Simulation summary

## β-silver mercuric iodide
r²SCAN and r²SCAN+rVV10 results
maximum polar LO phonon wavenumber: 134 cm⁻¹

## monoclinic Cu2SiS3 [Cc]
DFT-r2SCAN results
maximum e$_{33}$ over all directions: 0.17 C/m2
effective d$_{33}$ along the optimum direction: 1.4 pC/N
maximum piezoelectric strain constant in shear: 2.0 pC/N
magnitude of the hydrostatic piezoelectric coefficient d$_h$: 0.8 pC/N
effective g$_{33}$ along the optimum direction: 16.9 mV m/N
highest thickness coupling coefficient k_t²: 0.2 %